Simulation summary

a mean-field microkinetic model on r2SCAN+rVV10//rev-vdW-DF2 (worse than guessing on published processes) gives thermally activated ALD of rhodium on Rh(211) with [RhCp(η4-butadiene)] in the first half-cycle and N2H4 in the second (doses: 10 Pa for 2 s then 100 Pa for 10 s, with 5 s purges) (remark: this model missed its lab check; every site acts as a step edge in the model; the precursor already loosens a ligand as it lands; the model has no sink for the precursor's carbon, so any that stays limits growth; the slab's lower magnetic state isn't used; no growth of Rh, with solid C favoured; that may be false, as this functional puts deposition too far uphill; not yet steady) a net GPC (Rh, 200 °C) of 0.0053 atoms/nm².